Zn15SnO16 (zinc tin oxide) in #8 / DD-r²SCANH with spin-orbit coupling / computed band gap Eg: 2.25 eV
La3Fe5O12 (lanthanum iron oxide) in #230 / hybrid DFT (HSE06) / computed band gap Eg: 3.22 eV